aqueous [ScF3(OH)(H2O)2]⁻, distorted octahedral, singlet
functional: B3LYP-D4/C-PCM with no outer waters
shortest scandium–fluorine bond length: 1.963 Å
maximum Sc–F bond length: 1.993 Å
Sc–O(hydroxo) bond length: 2.013 Å
shortest bond distance between scandium and an aqua ligand: 2.319 Å
longest Sc–water bond distance: 2.341 Å